Calculated properties

Task: estimate the SOGGA11 result for orthorhombic Ta2NbW3 in #65.
Answer: E_form -0.06 eV per atom

Task: estimate the MS-PBEl result for cubic HfMoCo4 in #216 (remark: doubtful: a missing or small moment may come from starting with too little spin, or none).
Answer: E_form -0.07 eV per atom

Task: estimate the RPA@r2SCAN result for rhombohedral PbHgSe2 in #160.
Answer: E_form -0.19 eV per atom

Q: What does r2SCAN+D3(BJ) give for MgLuPdAg in F-43m?
A: The E_form is -0.54 eV per atom.

Q: What does HSE06 give for Sr4CaTe5 in I4/mmm?
A: The E_form is -1.93 eV per atom.

Task: estimate the PBEsol result for tetragonal Cu2MgSiS4 in #121.
Answer: E_form -0.75 eV per atom

Q: What does PBEsol give for rhombohedral ordered In0.8Ga0.2As0.8Sb0.2 in #160?
A: The E_form is -0.15 eV per atom.

Task: estimate the r2SCAN result for CsRbTe2 in Pmc21.
Answer: E_form -1.05 eV per atom

Q: What does rVV10 give for Cu5S4Te in R3m (remark: doubtful: it includes the strain energy of another functional's geometry)?
A: The E_form is -0.22 eV per atom.

Q: What does r2SCAN+rVV10 give for BaFeSeO6 in P312?
A: The E_form is -1.65 eV per atom.

Q: What does PET-OMat-S (machine-learned potential) give for trigonal TiCoS2 in #162?
A: The E_form is -0.82 eV per atom.

Task: estimate the PBEsol result for hexagonal V4MgC2Sb in #187.
Answer: E_form -0.32 eV per atom

Task: estimate the MS-B86bl result for tetragonal IrPtNi2Ge2 in #99 (remark: doubtful: it includes the strain energy of another functional's geometry).
Answer: E_form -0.30 eV per atom

Q: What does PBEsol give for hexagonal Sn2Se in #194?
A: The E_form is -0.16 eV per atom.

Task: estimate the vdW-DF3-opt2 result for rhombohedral SrAg in #166.
Answer: E_form -0.23 eV per atom

Q: What does r2SCAN+rVV10 give for palmierite-type Ba3Nb2O8?
A: The E_form is -3.21 eV per atom.

Q: What does r2SCAN+SOC give for LuScSe2 in R3m?
A: The E_form is -1.81 eV per atom.

Task: estimate the vdW-DF-C09 result for monoclinic ordered Ba0.375Sr0.625Sn2 in #6 (remark: doubtful: it includes the strain energy of another functional's geometry).
Answer: E_form -0.63 eV per atom

Task: estimate the HSE06 result for ScRu2Ga in Fm-3m (remark: doubtful: it includes the strain energy of another functional's geometry).
Answer: E_form -0.56 eV per atom

Q: What does HSE06 give for cubic ScPd4Au in #216?
A: The E_form is -0.57 eV per atom.

Task: estimate the r2SCAN result for tetragonal ordered HgS0.6Te0.4 in #119.
Answer: E_form -0.19 eV per atom

Q: What does HSE06 give for monoclinic Nb2RuMo in #12?
A: The E_form is -0.16 eV per atom.

Q: What does PBEsol give for LiCaCl3 in R3c?
A: The E_form is -2.22 eV per atom.

Q: What does r2SCAN give for rhombohedral Hf2Mo3Pt in #166?
A: The E_form is -0.36 eV per atom.